Calculated properties

As measured, RbGeBr3 (perovskite) has a band gap of 2.74 eV.
Task: estimate the r2SCAN+rVV10 result for rhombohedral RbGeBr3 in R3m, No. 160.
Answer: calculated bandgap energy 0.9 eV

Q: What does DFT-HSE06 give for tetragonal Ag2CdI4 in I-42m, No. 121?
A: The calculated bandgap energy is 2.8 eV.

Q: What does DFT-r2SCAN give for orthorhombic Cs2P2S6 in Immm, No. 71?
A: The calculated bandgap energy is 2.2 eV.

Q: What does DFT-PBE give for trigonal Al4Si4C7 in P-3m1, No. 164?
A: The calculated bandgap energy is 1.0 eV.

Q: What does DFT-HSE06 give for tetragonal ZnBeSe2 in I-42d, No. 122?
A: The calculated bandgap energy is 3.6 eV.

Q: What does DFT-r2SCAN give for trigonal Ca2EuO3 in P-3m1, No. 164?
A: The calculated bandgap energy is 0.0 eV.

Q: What does DFT-r2SCAN give for PtCuSi in Pnma?
A: The calculated bandgap energy is 0.0 eV.

Q: What does DFT-r2SCAN give for Re5Os3Pd4 in P3m1 (no spin)?
A: The calculated bandgap energy is 0.0 eV.